stack of MoS2, WS2 and WS2 (bottom to top) in AbA BcB AbA stacking, stacking written from the bottom layer up, anion sites capitalized, lattice mismatch fully accommodated by strain | r2SCAN+rVV10 (remark: not checked against measurements) | lattice const. 3.173 angstrom | isotropic in-plane strain imposed on the MoS2 layer 0.05 % | isotropic in-plane strain imposed on the WS2 layer -0.02 % | interlayer binding energy Eb per interface 21.93 meV/Å^2 | potential step ΔV (upper minus lower vacuum) 31.2 mV | out-of-plane 2D polarisation (positive upwards) 0.276 pC/m
a 5-layer stack of MoS2 in AbA BcB CaC BcB CbC stacking, sites lettered from the bottom, anions in capitals | LDA (remark: not checked against measurements) | unit-cell parameter frozen at the single-layer value 3.120 angstrom | potential step ΔV (upper minus lower vacuum) -84.0 mV | out-of-plane 2D polarisation (positive upwards) -0.744 pC/m
5-layer stack of BN in Ab Ba Cb Ba Ab stacking, stacking written from the bottom layer up, anion sites capitalized | rev-vdW-DF2 (remark: not checked against measurements) | unit-cell parameter frozen at the single-layer value 2.509 angstrom | interlayer binding energy Eb per interface 21.23 meV/Å^2 | potential step ΔV (upper minus lower vacuum) 0.0 mV | out-of-plane 2D polarisation (positive upwards) 0.000 pC/m
4-layer stack of InSe in AbbA CaaC BccB CbbC stacking, stacking written from the bottom layer up, anion sites capitalized | LDA (remark: not checked against measurements) | unit-cell parameter frozen at the single-layer value 3.951 angstrom | potential step ΔV (upper minus lower vacuum) 19.9 mV | out-of-plane 2D polarisation (positive upwards) 0.176 pC/m
a 5-layer stack of WSe2 in AbA CaC AbA BcB CbC stacking, sites lettered from the bottom, anions in capitals | rev-vdW-DF2 (remark: not checked against measurements) | unit-cell parameter frozen at the single-layer value 3.299 angstrom | interlayer binding energy Eb per interface 22.63 meV/Å^2 | potential step ΔV (upper minus lower vacuum) -53.4 mV | out-of-plane 2D polarisation (positive upwards) -0.473 pC/m
a 6-layer stack of WS2 in AbA BcB CaC AbA BcB CaC stacking, sites lettered from the bottom, anions in capitals | LDA (remark: not checked against measurements) | unit-cell parameter frozen at the single-layer value 3.131 angstrom | potential step ΔV (upper minus lower vacuum) -396.4 mV | out-of-plane 2D polarisation (positive upwards) -3.510 pC/m
4-layer stack of H-MoTe2 in AbA BaB AbA BaB stacking, stacking written from the bottom layer up, anion sites capitalized | rev-vdW-DF2 (remark: not checked against measurements) | unit-cell parameter frozen at the single-layer value 3.523 angstrom | interlayer binding energy Eb per interface 24.06 meV/Å^2 | potential step ΔV (upper minus lower vacuum) 0.0 mV | out-of-plane 2D polarisation (positive upwards) 0.000 pC/m
bilayer of α-In2Se3 (fourfold side up) on α-In2Se3 (fourfold side down) sliding from AbBcA BcAaB to AbBcA CaBbC stacking, stacking written from the bottom layer up, anion sites capitalized | optB86b-vdW (remark: not checked against measurements) | unit-cell parameter frozen at the single-layer value 4.047 angstrom
bilayer of α-In2Se3-type In2S3 (fourfold side down) on α-In2Se3-type In2S3 (fourfold side up) sliding from AcBbA BaAcB to AcBbA CbBaC stacking, stacking written from the bottom layer up, anion sites capitalized | r2SCAN+rVV10 (remark: not checked against measurements; a layer's own planes slip at some shifts, so it may keep its form only by symmetry) | unit-cell parameter frozen at the single-layer value 3.868 angstrom | interlayer binding energy (in AcBbA BaAcB stacking) 15.58 meV/Å² | peak interlayer shear stress (out of AcBbA BaAcB stacking) 368 MPa